formula & space group & theory & result \\
\hline
monoclinic Li$_8$Mn$_3$Ge$_4$O$_{15}$ & Cm, No. 8 & r²SCAN+U & elastic modulus (E) 97 GPa \\
triclinic YScB$_2$O$_6$ & P$\bar{1}$, No. 2 & r²SCAN & elastic modulus (E) 250 GPa \\
stannite-type CZSiS & - & HSE & elastic modulus (E) 95 GPa; shear elastic modulus 36 GPa; volumetric elastic modulus 80 GPa \\
orthorhombic P$_3$O$_7$ & Pnma, No. 62 & r²SCAN+rVV10 & elastic modulus (E) 95 GPa \\